Task: estimate the r²SCAN result for Ni2HfSn [P63/mmc].
Answer: free-carrier plasma frequency 3.65 eV, square root of the mean-square Fermi velocity 3.30 ×10⁵ m/s, λ × ρ0 14.3 ×10⁻¹⁶ Ω m², ωp,min 2.63 eV, max. plasma freq. 4.07 eV and resistivity scaling figure of merit ρλ for the best axis 12.6 ×10⁻¹⁶ Ω m²

Q: What does r2SCAN+rVV10 shifted to the HSE06 gap give for orthorhombic C8H24Cl4N2Pb [Cmc2_1, No. 36]?
A: The n∞ is 1.69, the high-frequency dielectric constant is 2.87, the refractive index at 589 nm is 1.73, the optical birefringence (λ → ∞) is 0.032, the birefringence at a wavelength of 589 nm is 0.041 and the Abbe's number is 26.

Q: What does r2SCAN+U shifted to the HSE06 gap give for triclinic Bi6Zn3Fe4O24 (bismuth zinc iron oxide) [P-1, No. 2]?
A: The principal refractive index at 589 nm (axis inclined 40° to c) is 2.86, the index of refraction at 36° to the b-axis for a wavelength of 589 nm is 2.93 and the refractive index at 589 nm for light polarized at 46° to a is 3.08.

Task: estimate the r²SCAN result for orthorhombic intermetallic RhAuSn4 [Pbam, No. 55].
Answer: interband contribution to ε2 at 3 eV 19 and interband contribution to ε2 at 5 eV 6.9

Q: What does r2SCAN+rVV10 give for tetragonal La5PdSe4 (lanthanum palladium selenide) [I4/mmm, No. 139] (remark: metallic, and in good metals electrons carry most of the heat)?
A: The K/G is 2.24, the longitudinal sound velocity vL is 4.21 km s⁻¹, the transverse acoustic velocity is 2.22 km s⁻¹, the Debye sound velocity vD is 2.49 km s⁻¹, the T_Debye is 243 K and the minimum lattice thermal conductivity is 0.52 W/mK.

Q: What does r2SCAN+U give for KNpO2(CO3) [P63/mmc]?
A: The C–O nearest-neighbor distance is 1.28 Å, the Np–O nearest-neighbor distance is 1.81 Å and the K–O nearest-neighbor distance is 3.01 Å.

Q: What does r²SCAN give for tetragonal intermetallic Y2Rh5InGa2 [P4/mbm, No. 127]?
A: The Ga-site Vzz is -4.11 ×10²¹ V/m², the η of the EFG at Ga is 0.15, the Ga quadrupolar coupling magnitude is 17.0 MHz and the highest pure quadrupole resonance frequency of gallium is 8.53 MHz.

Task: estimate the HSE06 result for orthorhombic ZnNiTiO9P2 [Pnma, No. 62].
Answer: calculated minimum direct band gap 4.87 eV

Task: estimate the r²SCAN result for monoclinic intermetallic Ba8Pd2Ag [C2/m, No. 12].
Answer: Ba–Pd nearest-neighbor distance 3.10 Å and Ba–Ag nearest-neighbor distance 3.23 Å

Task: estimate the r²SCAN result for tetragonal intermetallic Ca5Ag4Ga [P4/mmm, No. 123].
Answer: real part of the relative permittivity at 633 nm -8.6 and imaginary permittivity ε″ at 633 nm 7.6

Task: estimate the r²SCAN result for rhombohedral Ta4Sr3O12F2 [R-3m, No. 166].
Answer: energy above hull (E_hull) 23 meV per atom, E_coh per atom 6.89 eV atom⁻¹, density ρ 6.86 g/cm^3 and DFT+SOC formation energy -3.405 eV atom⁻¹

Q: What does r²SCAN give for tetragonal intermetallic Ba2Mg4ZnIn3 [P-4m2, No. 115]?
A: The Ba-site Vzz is 3.20 ×10²¹ V/m², the η of the EFG at Ba is 0.13, the Ba quadrupolar coupling magnitude is 18.3 MHz and the highest pure quadrupole resonance frequency of barium is 9.16 MHz.

Task: estimate the r²SCAN result for orthorhombic CaV2O6 (calcium metavanadate) [C222, No. 21].
Answer: m*h,a 1.7 m_e, c-axis hole effective mass 19 m_e and hole effective mass along b 21 m_e

Q: What does r2SCAN+U give for hexagonal SrMnO3 (strontium manganite) [P6_3mc, No. 186]?
A: The occupation n_3d per Mn atom is 4.8, the centroid of the occupied Mn 3d PDOS (E_VBM = 0) is -3.68 eV, the occupation n_2p per O atom is 5.0 and the centroid of the occupied O 2p PDOS (E_VBM = 0) is -2.33 eV.

Task: estimate the r2SCAN+rVV10 result for orthorhombic BaCaZnTe3 (barium calcium zinc telluride) [Cmcm, No. 63].
Answer: pressure coefficient of the band gap dE_g/dP -84.2 meV/GPa, calculated hydrostatic deformation potential of the gap (dE_g/dlnV) 2.60 eV, calculated volume deformation potential of the minimum direct band gap 1.50 eV and bulk modulus 30.9 GPa

Task: estimate the r²SCAN result for WPd2Pt3 [Cmmm].
Answer: mean atoms-in-molecules (AIM) charge on W 1.38 e, mean atoms-in-molecules (AIM) charge on Pd -0.07 e and mean atoms-in-molecules (AIM) charge on Pt -0.41 e

Q: What does r²SCAN give for monoclinic YRhSi (yttrium rhodium silicide) [P2_1/c, No. 14]?
A: The abs. cross section per particle volume (small sphere in water, 400–700 nm) is 15 μm²/μm³ and the abs. cross section per particle volume (small sphere in water, 700–1350 nm) is 5.1 μm²/μm³.

Task: estimate the r2SCAN+rVV10 result for rhombohedral Rb4CeSc3Te8 (rubidium cerium scandium telluride) [R-3m, No. 166].
Answer: mean atoms-in-molecules (AIM) charge on Rb 0.77 e, mean atoms-in-molecules (AIM) charge on Ce 1.68 e, mean atoms-in-molecules (AIM) charge on Sc 1.73 e and mean atoms-in-molecules (AIM) charge on Te -1.24 e

Task: estimate the HSE06 result for tetragonal Cu2GaAlSe4 (copper gallium aluminum selenide) [I-4, No. 82].
Answer: calculated energy gap 1.78 eV
Experimentally, CuAl0.5Ga0.5Se2 (alloy) has a band gap of 2.21 eV (single crystal, 10 K, from A exciton series, wavelength-modulated reflectivity).

Q: What does r²SCAN give for trigonal intermetallic LaMgPd2Ga2 [P-3m1, No. 164]?
A: The free-carrier plasma frequency is 4.65 eV, the square root of the mean-square Fermi velocity is 5.99 ×10⁵ m/s, the λ × ρ0 is 14.6 ×10⁻¹⁶ Ω m², the ωp,min is 3.74 eV, the max. plasma freq. is 5.05 eV and the resistivity scaling figure of merit ρλ for the best axis is 13.2 ×10⁻¹⁶ Ω m².

Task: estimate the r²SCAN result for La3ZnGa2 [P4/mmm].
Answer: occupation n_4s per Ga atom 1.2, occupied Ga 4s band centre relative to EF -5.82 eV, occupation n_4p per Ga atom 1.9 and occupied Ga 4p band centre relative to EF -1.33 eV

Q: What does r²SCAN give for the 119Sn Mössbauer effect in tetragonal Pd8Sn2As (palladium tin arsenide) [P4/mmm, No. 123]?
A: The Sn isomer shift δ (vs. CaSnO3 or SnO2) is 1.64 mm/s, the quadrupole splitting (QS) at the Sn site is 0.06 mm/s, the Sn-site Vzz is -0.77 ×10²¹ V/m² and the η of the EFG at Sn is 0.00.

Q: What does r2SCAN+rVV10 give for monoclinic Ba4GeI4 [C2/m, No. 12]?
A: The Ge-site Vzz is 1.77 ×10²¹ V/m², the η of the EFG at Ge is 0.36, the Ge quadrupolar coupling magnitude is 8.39 MHz and the highest pure quadrupole resonance frequency of germanium is 1.38 MHz.

Q: What does r²SCAN give for Sc2NiAu [P4/mmm]?
A: The E_form is -0.65 eV atom⁻¹.

Q: What does r²SCAN give for orthorhombic Zr3Bi2Te (zirconium bismuth telluride) [Cmcm, No. 63]?
A: The occupation n_4d per Zr atom is 3.2, the occupied Zr 4d band centre relative to EF is -2.06 eV, the occupation n_6s per Bi atom is 1.7, the occupied Bi 6s band centre relative to EF is -11.35 eV, the occupation n_6p per Bi atom is 3.5 and the occupied Bi 6p band centre relative to EF is -3.08 eV.

Q: What does r2SCAN+U give for cubic Ba4Ta3VO12 (barium tantalum vanadium oxide) [Im-3m, No. 229]?
A: The orbital-resolved DOS at EF for Ba 5d (eV⁻¹ per Ba atom) is 0.034, the orbital-resolved DOS at EF for Ta 5d (eV⁻¹ per Ta atom) is 0.71, the orbital-resolved DOS at EF for V 3d (eV⁻¹ per V atom) is 0.086 and the orbital-resolved DOS at EF for O 2p (eV⁻¹ per O atom) is 0.037.

Q: What does r²SCAN give for orthorhombic intermetallic V2Ir3Pt [Cmmm, No. 65]?
A: The C44 is 178 GPa, the C55 is 219 GPa and the C66 is 221 GPa.

Q: What does r2SCAN+rVV10 shifted to the HSE06 gap give for Cd(NH3)2S [C2/c]?
A: The n(589 nm) for E ⊥ bc is 1.93, the RI at 589 nm (along c) is 2.07 and the refractive index nb at 589 nm is 2.08.

Task: estimate the r2SCAN+rVV10 result for monoclinic FrAuBr4 (francium gold bromide) [P2_1/c, No. 14].
Answer: E_form -0.86 eV atom⁻¹

Task: estimate the r²SCAN result for monoclinic V2KSbO8 [C2/m, No. 12].
Answer: V quadrupolar coupling magnitude 3.24 MHz, highest pure quadrupole resonance frequency of vanadium 0.649 MHz, Sb-site Vzz -1.82 ×10²¹ V/m², η of the EFG at Sb 0.70, Sb quadrupolar coupling magnitude 23.9 MHz and highest pure quadrupole resonance frequency of antimony 6.64 MHz

Task: estimate the r²SCAN result for orthorhombic Al2SnO5 (aluminum tin oxide) [Cmcm, No. 63].
Answer: mean atoms-in-molecules (AIM) charge on Al 2.59 e, mean atoms-in-molecules (AIM) charge on Sn 2.60 e and mean atoms-in-molecules (AIM) charge on O -1.56 e

Q: What does r²SCAN give for tetragonal intermetallic NbIr3Al2 [P4/mmm, No. 123]?
A: The real part of the relative permittivity at 633 nm is 9.6 and the imaginary permittivity ε″ at 633 nm is 20.